First-principles data

| Compound | Space group | Theory | Maximum local magnetic moment [Bohr magnetons] | Saturation magnetization [T] | Energy by which FM order is favored over the best competing order [meV per magnetic atom] |
|---|---|---|---|---|---|
| Mn4P2Se | Pmmn | DFT (r2SCAN) | 4.14 | 0.00 | -457 |